Calculated properties

We ran PET-MAD-S 1.6 (machine-learned potential) on Ca8Mg2In in Imm2 and found that its volume per atom is 36.0 Å^3/atom.
We ran WC on NbAg3 in Fm-3m and found that its volume per atom is 16.9 Å^3/atom.